Computed values

MACE-MPA-0+D3(BJ) (machine-learned potential) gives ZnGa$_2$GeO$_6$ in P-3m1 (remark: without LO-TO splitting) a highest Γ-point phonon frequency of 696 cm⁻¹.
AM05 gives ordered In$_{0.75}$Ga$_{0.25}$As in P-4m2 ((110) plane strained biaxially by +1.5%) a strain energy per atom of 2.775 meV/atom and an average in-plane normal stress (+ tensile, − compressive) of 1.139 GPa.